the reaction Ir(EtCp)(cod)* + O* → Ir(EtCp)* + cyclo[CH(O)CH2CH2CHCHCH2CH2CH]* on Ir(100) (cod: 1,5-cyclooctadiene) was studied in harmonic transition-state theory on optB88-vdW//rev-vdW-DF2 (remark: the same calculation in rev-vdW-DF2 missed its lab check on barriers; the path may rise further; only an estimate, as no saddle converged), where its lg(k_f/s⁻¹) at 200 °C, site-normalised, unit coverages equals 5.5, its lg(k_f/s⁻¹) at 300 °C, site-normalised, unit coverages equals 6.6, its lg(k_f/s⁻¹) at 400 °C, site-normalised, unit coverages equals 7.4 and its log₁₀(k_−1/s⁻¹), reverse step, per site with θ = 1 for each reacting adsorbate, T = 300 °C equals -17.3. Within r²SCAN, the Cl_O defect in amorphous Ga2O3 (O site, originally CN = 3 with r(O–Ga) = 1.79, 1.86, 1.98 Å) (remark: a learned potential made the glass; not checked against measurements; one site in one model) is found to have an energy of reaction of ½Cl2 with the oxygen vacancy of charge 0 to give a filled site of charge +1 (Fermi level at the bottom of the conduction band, negative if energetically favourable) of -0.37 eV. *Al(CH3)3 + *NiCl2 → *Al(CH3)3Cl + *NiCl on Al-terminated Ni2Al3(10-11) was studied in rev-vdW-DF2 (remark: further bonds break past the saddle), where its Ni–Cl distance in the transition state, breaking bond equals 3.04 Å, its Al–Cl distance in the transition state, forming bond equals 3.53 Å, its modulus of the imaginary harmonic frequency of the transition structure on a rigid slab equals 70 cm⁻¹, its total net Bader charge of the adsorbed species in the TS geometry equals -3.37 e and its zero-point energy contribution to the forward activation barrier equals 0.00 eV. Cl on O's site next to Nb on Zr's site in monoclinic ZrO2 [P21/c] (charge +1, spin 1/2, on the O site with 3 Zr at a mean 2.09 Å, about C1 symmetry, nucleus: O with 2 Zr at 2.08 to 2.10 Å and 1 Nb at 2.11 Å, 2.11 Å from the atom with the most spin) was studied in PBEsol on HSE06 geometries, where its ¹⁷O A_iso equals 2.82 MHz, its electron–nuclear dipolar coupling constant T for ¹⁷O (A∥ = A_iso + 2T) equals -4.51 MHz, its nuclear quadrupole coupling constant of ¹⁷O equals -2.28 MHz and its net unpaired spin inside the atomic Voronoi polyhedron equals 0.046 electrons. An O atom (bonded to 3 Zr at 2.03 to 2.35 Å; 3.6 Å from the defect's centre; 1.7 Å into the amorphous ZrO2 from the interface) at interstitial H (charge -1; 4.0 Å into the amorphous ZrO2 from the interface) in a stack of amorphous Al2O3 capped with amorphous ZrO2 was studied in r2SCAN ΔSCF on HSE06 geometries (remark: atoms' shifts narrowly missed their lab check; one small model of the interface; includes a wider rearrangement of the stack), where its O 1s binding energy shift relative to the average inside the defect-free amorphous ZrO2 equals -0.68 eV. Within r2SCAN+rVV10//rev-vdW-DF2, SiH4* → SiH3* + H*, Ni/Si-terminated NiSi(111), 1.3 iPr-amd nm⁻² precoverage (1.54 nm² cell, iPr-amd: N,N'-diisopropylacetamidinate) (remark: not checked against measurements; an adsorbed state may be short-lived) is found to have a reaction energy E_rxn, non-interacting separate adsorbates of -1.26 eV. the gas-phase ligand exchange Co(tmeda)Cl2 + SiH3N(CH3)2 → Co(N(CH3)2)(tmeda)Cl + SiH3Cl (tmeda: tetramethylethylenediamine) was studied in collision-limit rate theory on r2SCAN-D4//ωB97X-D3(BJ) (remark: not checked against measurements; no saddle was found, and the real rate may be far lower), where its log10 rate constant (upper bound, cm3 molecule-1 s-1, 100 °C, high-P limit) equals -21.0, its log10 rate constant (upper bound, cm3 molecule-1 s-1, 200 °C, high-P limit) equals -18.7, its log10 rate constant (upper bound, cm3 molecule-1 s-1, 300 °C, high-P limit) equals -17.2 and its log10 rate constant (upper bound, cm3 molecule-1 s-1, 400 °C, high-P limit) equals -16.2. a shorted MIM structure with VN(001) plates and a (001)-oriented P4mm BaTiO3 insulator (16 cation planes thick, ending in TiO2 below and BaO above, rock-salt VN strained to fit the film, abrupt single-domain model, at the bottom electrode) was studied in PBEsol with a finer k-mesh on r2SCAN+rVV10 geometries (remark: the same calculation in r2SCAN+rVV10 missed its lab check; carriers spilled into the film in r2SCAN+rVV10, so barriers and fields reflect a pinned band edge, not the interface; includes any change in the interface's bonding), where its n-type SBH difference between polarization states (away from minus toward the electrode) equals -0.07 eV. An O atom (bonded to 1 Si at 1.65 Å, 1 Zr at 2.11 Å and 1 Hf at 2.12 Å; bonded to the added Si; 3.8 Å into the orthorhombic Hf0.5Zr0.5O2 from the electrode's outer plane that the polarization points away from) at Si on Zr's site (3.2 Å into the orthorhombic Hf0.5Zr0.5O2 from the electrode's outer plane that the polarization points away from) in a stack of orthorhombic Hf0.5Zr0.5O2 thin film between (111)-oriented TiN electrodes, with 5.6 additional oxygen atoms per square nanometer was studied in LAK ΔSCF on r2SCAN geometries (remark: atoms' shifts narrowly missed their lab check; one small model of the interface; the oxide has a head-to-head domain wall), where its ΔE_B(O 1s) relative to the same atom in the defect-free system equals 1.19 eV. Within binary-encounter-Bethe (BEB) theory on G0W0 levels//ωB97X-D3(BJ), gaseous AlMe3(NHMe2) (name: (dimethylamine)trimethylaluminium) (remark: not checked against measurements) is found to have an electron collisional ionisation rate coefficient in a Maxwellian plasma with kT_e = 2 eV of 6.4e-16 m³/s, an electron collisional ionisation rate coefficient in a Maxwellian plasma with kT_e = 3 eV of 5e-15 m³/s, an electron collisional ionisation rate coefficient in a Maxwellian plasma with kT_e = 5 eV of 3.2e-14 m³/s and an electron collisional ionisation rate coefficient in a Maxwellian plasma with kT_e = 10 eV of 1.6e-13 m³/s. Within HSE06 on r2SCAN geometries, an In atom (bonded to 5 O at 2.06 to 2.19 Å) in amorphous In-Ga-Zn oxide (In:Ga:Zn = 10:1:1) (defect-free, quenched sample 6) (remark: such values missed their lab check, which had only other elements; a learned potential made the glass; the sign means little, as η is near 1) is found to have a ¹¹⁵In C_Q of 136 MHz. the reactant complex of the gas-phase reaction Mo(cyclo[CH2CHCHCHCHCHCH])(CO)2 + Si(OH)(CH3)(OSiH3)2 → MoH(cyclo[CH2CHCHCHCHCHCH])(OSi(CH3)(OSiH3)2)(CO)2 (singlet; second reactant: a molecular model of a silanol beside a methyl; surface modeled: a low-k organosilicate) was studied in ωB97X-D3(BJ), where its scissile H–O bond distance equals 0.97 Å, its Mayer bond order of the reaction's scissile H–O bond equals 0.90, its Mo-H internuclear distance for the bond formed in going from reactants to products equals 2.79 Å, its MBO(Mo–H) for the bond formed during the reaction equals 0.00, its Mo-O internuclear distance for the bond formed in going from reactants to products equals 3.70 Å and its MBO(Mo–O) for the bond formed during the reaction equals 0.00. Within HISS, the As_Ga substitutional defect near the Al2O3/In0.5Ga0.5As(001) interface (cation-terminated In0.5Ga0.5As face) (depth 0.6 Å into In0.5Ga0.5As from interface 1 (top cation-terminated In0.5Ga0.5As(001)/Al2O3 interface), bonded to 2 As and 2 O) (remark: one site in one model; not converged with the cell's size; the same calculation in HSE06 missed its lab check) is found to have a Hubbard U of the defect level, U_eff, with q = +1 as the middle charge state of -0.27 eV, a Hubbard U of the defect level, U_eff, with q = 0 as the middle charge state of 1.36 eV and a Hubbard U of the defect level, U_eff, with q = -1 as the middle charge state of 0.11 eV. the reaction Co(iPr-dad)2* → Co(CH3CH(CH3)NCHCNCH(CH3)CH3)(iPr-dad)* + H* on Co/Si-terminated CoSi(100) precovered with 3.8 I per nm² (1.56 nm² cell, iPr-dad: 1,4-diisopropyl-1,4-diazabutadiene) was studied in harmonic transition-state theory on r2SCAN+rVV10//rev-vdW-DF2 (remark: the same calculation in rev-vdW-DF2 missed its lab check on clean surfaces' barriers; the energy of spin polarization is rev-vdW-DF2's; the search may have missed a lower arrangement of the layer; any barrier to entering the layer is left out; the slab's lower magnetic state isn't used; may be too fast, as any rise to the separated fragments isn't counted), where its base-10 logarithm of the reaction probability per incident gas molecule at 300 °C, if not blocked by the layer equals 0.0. gaseous Ag(MeCp) (name: (methylcyclopentadienyl)silver) was studied in G0W0@ωB97X-D3(BJ)//ωB97X-D3(BJ) (remark: not checked against measurements), where its electron binding energy of occupied level 1, numbered downward from the highest with degenerate levels taken together equals 7.2 eV, its electron binding energy of occupied level 2, numbered downward from the highest with degenerate levels taken together equals 7.4 eV, its electron binding energy of occupied level 3, numbered downward from the highest with degenerate levels taken together equals 11.3 eV, its electron binding energy of occupied level 4, numbered downward from the highest with degenerate levels taken together equals 11.4 eV, its electron binding energy of occupied level 5, numbered downward from the highest with degenerate levels taken together equals 11.6 eV and its electron binding energy of occupied level 6, numbered downward from the highest with degenerate levels taken together equals 11.8 eV. Within DD-PBE0 on HSE06 geometries, Sc on Y's site in cubic Y2O3 [Ia-3] (charge +1, spin 1/2, on the Y site with 6 O at a mean 2.28 Å, about C1 symmetry, nucleus: O with 1 Sc at 2.29 Å and 3 Y at 2.34 to 2.64 Å, with the most spin) is found to have a ¹⁷O A_iso of -40.1 MHz, an electron–nuclear dipolar coupling constant T for ¹⁷O (A∥ = A_iso + 2T) of -118 MHz, a nuclear quadrupole coupling constant of ¹⁷O of -15.1 MHz and a net unpaired spin inside the atomic Voronoi polyhedron of 0.811 electrons. Ni on Si's site in zinc-blende SiGe [F-43m] (an ordered alloy, in its lowest form at each charge) was studied in HSE (remark: the same atoms are lower as another defect; the spin is unsure; not checked against measurements), where its algebraically smallest eigenvalue of P_ij, the elastic dipole tensor, in the 0 charge state (positive if the crystal expands) equals -6.3 eV, its intermediate eigenvalue of the elastic dipole tensor in charge state 0 (positive for lattice expansion) equals 0.1 eV and its highest principal component of the elastic dipole tensor, P_max (charge state 0, positive for expansion of the host) equals 0.1 eV. the gas-phase silylation reaction Sc(N(CH3)2)3 + Si2H6 → Sc(N(CH3)2)2(SiH3) + SiH3N(CH3)2 was studied in PW6B95-D3(BJ)//ωB97X-D3(BJ) (remark: not checked against measurements), where its ΔH of reaction at 298 K equals 42.6 kJ mol⁻¹. A Ga atom (bonded to 4 O; 3.22 Å from the defect) at an O vacancy (charge +2; the missing O was bonded to 1 In and 2 Ga; nearest metals Ga at 1.7 Å, Ga at 2.3 Å, In at 2.5 Å, Ga at 3.0 Å and Ga at 3.2 Å) in non-crystalline In-Ga oxide of metal composition In:Ga = 1:5 was studied in r²SCAN (remark: such values missed their lab check; a learned potential made the glass), where its nuclear quadrupole coupling constant C_Q of ⁷¹Ga equals -19.6 MHz and its η_Q equals 0.86. Within optB88-vdW on rev-vdW-DF2 geometries, an ordered monolayer of the carboxylic acid C12H25NO2 (R-COOH → RCOO* + ½ H2, R = 11-aminoundecyl) on bare Pt(111) substrate (packing density 4.28 molecules/nm², 2 per supercell) (remark: not checked against measurements) is found to have a per-molecule reaction energy ΔE_r (from the uncoated surface and gaseous reactant, ΔE_r < 0 favorable) of -1.63 eV. Within harmonic transition-state theory on rev-vdW-DF2, AlH(CH3)Cl(ads) → Al(CH3)Cl(ads) + H(ads) on Al-terminated NiAl(100) (remark: this method missed its lab check on barriers) is found to have a log10(k_f/s⁻¹) at 200 °C of 9.3, a log10(k_f/s⁻¹) at 300 °C of 10.0, a log10(k_f/s⁻¹) at 400 °C of 10.4, a log₁₀(k_−1/s⁻¹), reverse step, per site with θ = 1 for each reacting adsorbate, T = 300 °C of 9.5 and a base-10 logarithm of the reactive sticking coefficient at 300 °C of 0.0. Within r2SCAN+rVV10, the removal of one surface atom as NH3(g) on β-Si3N4(0001) with 6.0 NH2 and 6.0 NH per nm², after adsorbing 0.7 HF per nm² (1.50 nm² cell) (remark: not checked against measurements; an upper bound) is found to have a removal energy of the most easily removed site found, with surface species providing any ligands of 0.26 eV. Within HSE06 ΔSCF, a Ga atom (bonded to 3 O at 1.86 to 1.98 Å and 1 Zn at 2.39 Å; 1.4 Å from the defect's centre; 0.6 Å into the amorphous InGa3Zn2O8 from the interface) at an O vacancy (charge 0; 0.2 Å into the amorphous InGa3Zn2O8 from the interface) in a stack of amorphous InGa3Zn2O8 capped with amorphous Al2O3 (remark: atoms' shifts narrowly missed their lab check; one small model of the interface) is found to have a Ga 2p binding energy shift relative to the average inside the defect-free amorphous InGa3Zn2O8 of -0.79 eV. a bilayer of PtSSe (S-Pt-Se from the bottom) midway between AbC AcB and AbC BaC stacking (bottom-up stacking notation, uppercase anions) was studied in rev-vdW-DF2 (remark: not checked against measurements), where its electrostatic potential difference (vacuum above minus vacuum below) equals 1181.8 mV.